Simulation summary

Within r2SCAN, Ta at the Σ5 (001) twist grain boundary in bcc Mo (substituting on the most compressed Mo site, one solute atom per 0.99 nm²) (remark: this method missed its lab check) is found to have a segregation energy ΔE_seg from a bulk Mo substitutional site (negative if bound) of 0.34 eV.